Calculated properties

Within DFT-HSE06, a (110)-oriented surface of AlZn2CuSe4 in I-42m (top layer CuAlSe2, then Zn2Se2, from the bulk band edges) is found to have a CBM depth below vacuum of 3.71 eV.
Interstitial As in wurtzite GaAs in P63mc was studied in r²SCAN with HSE06 band edges, where its ZPL for capture of a valence-band hole (initial charge state -1) equals 0.89 eV, its Franck–Condon shift for hole capture at charge -1 equals 0.17 eV, its luminescence peak if a centre of charge -1 captures a hole radiatively equals 0.72 eV and its full width at half maximum of the emission band at 300 K for hole capture at charge -1 equals 0.23 eV.
Within DFT-r2SCAN, a randomly mixed alloy of Y2O2.938Se0.062 in Ia-3 is found to have a mixing energy per atom (ΔE_mix) of 26.4 meV per atom, a regular-solution interaction parameter of 2.154 eV per shared site, a crystal density of 5.04 g cm⁻³ and a deviation from Vegard's law, (V − V_Vegard)/V_Vegard of -0.1 %.
Within DFT-r2SCAN, a (010)-oriented surface of Cu3La8O16 in P1 (top layer 2 O, then La, from the bulk band edges) is found to have a valence band maximum below the vacuum level of 4.51 eV.